First-principles data

SrPb3 in R-3m / HSE06 with spin-orbit coupling / Eg (HSE06+SOC): 0.00 eV / E_inv (HSE06, negative for inverted bands): -0.77 eV / HSE06 topologically non-trivial gap: 0.00 eV
orthorhombic Cl10 Cs4 Mg3 in Cmce / HSE06 hybrid DFT / calculated E_gap: 6.4 eV
orthorhombic Bi2 S2 Se1 in Pnma / phonons at Γ and the response to a field (r²SCAN+rVV10) / ε_static as supplied to AMSET: 62.0 / effective polar optical phonon energy: 23 meV
HgCdBr4 in R-3m / r²SCAN+rVV10 / magnetic moment per atom: 0.0 μB per atom
Ti3Sn in Cmcm, (110) surface / r2SCAN meta-GGA / work function φ: 4.1 eV
cubic Co8 Ga3 Mn4 Sc1 in Pm-3m / r2SCAN meta-GGA / formation energy from the elements: -0.2 eV/atom
Zr2BeBN in R3m / r2SCAN meta-GGA / formation energy from the elements: -1.2 eV/atom
tetragonal Fe8 Ni1 Pd3(001) in P4/mmm / r2SCAN meta-GGA / specific surface energy: 2.1 J/m^2
monoclinic Cu2 O11 Ta4(10-1) in Cc / r²SCAN+U / specific surface energy: 0.8 J/m^2
cubic Be31 O32 Zn1 in P-43m / r2SCAN meta-GGA / magnetic moment per atom: 0.0 μB per atom
tetragonal Cd3 Te4 Zn1 in I-42m / a thermal average over PBEsol's bands (fitted to HSE06's, with spin-orbit coupling) / HSE06 conductivity effective mass of electrons: 0.114 m₀ / HSE06 hole conductivity mass m*_cond: 0.516 m₀
monoclinic C1 Mo1 Tc6 in P21 / r2SCAN meta-GGA / ρ: 10.76 g/cc / energy relative to competing phases: 4 meV/atom / cohesive energy (E_coh): 6.39 eV/atom / N(EF): 0.64 per eV per atom
rhombohedral As1 Ge3 Si2 in R-3m / HSE06 hybrid DFT / calculated E_gap: 0.5 eV
monoclinic Cd2 I6 Zn1 in P21/c / Meep, on r²SCAN with the gap of HSE06 / WGP ER (λ = 193 nm): 37.2 dB / 193 nm transmittance as a wire-grid polarizer: 23 %
tetragonal Ca1 Cu2 Ga8 in I4/mmm / r2SCAN meta-GGA / ρ: 6.26 g/cc / energy relative to competing phases: 8 meV/atom / cohesive energy (E_coh): 3.21 eV/atom / N(EF): 0.26 per eV per atom
tetragonal B2 Co1 Fe5 in I-4m2 / r2SCAN meta-GGA / ρ: 7.51 g/cc / energy relative to competing phases: 29 meV/atom / cohesive energy (E_coh): 5.26 eV/atom / N(EF): 0.30 per eV per atom
trigonal B3 W1(01-11) in P-3m1 / r2SCAN meta-GGA / work function φ: 5.1 eV
orthorhombic Al2 Ge1 Mg1 N4 in Pmn21 / r2SCAN meta-GGA / G: 111 GPa / elastic modulus: 278 GPa
monoclinic Li2 S3 Ti1 in C2/c / HSE06 hybrid DFT / calculated E_gap: 1.7 eV
hexagonal C4 Mo1 Ti3 in P63/mmc / r2SCAN meta-GGA / formation energy from the elements: -0.8 eV/atom
rhombohedral Fe3 O6 Ru1 in R3 / HSE06 hybrid DFT / calculated E_gap: 1.5 eV
trigonal Ga3 In4 N7 in P31, temperature: 300 / Boltzmann equation in PET-MAD, on a structure that the potential relaxed and DFT didn't / proportion of lattice thermal conductivity due to interband phonon tunnelling at 300 K (Boltzmann transport, machine-learned interatomic potential): 2.21 % / 4-phonon scattering normalised by total scattering for heat-transporting modes at 300 K (phonon Boltzmann equation, MLFF): 3.1 % / phonon mean free path at 50% cumulative lattice thermal conductivity at 300 K (BTE, machine-learning potential): 256.0 nm / lattice thermal conductivity along the a axis at 300 K from the Boltzmann transport equation with a machine learning interatomic potential: 22.95 W/m-K / BTE-calculated LTC along the b axis at 300 K using a machine-learning force field (MLFF): 22.95 W/m-K / κL,c(300 K) from MLIP + phonon BTE: 32.07 W/m-K
Be2TeSe in I-42d, compare: mixture / RPBE against the same mixture relaxed again / energy above the competing-phase mixture (RPBE): 26 meV/atom
K2C6(CN) in P3m1 / r2SCAN meta-GGA / formation energy from the elements: -0.1 eV/atom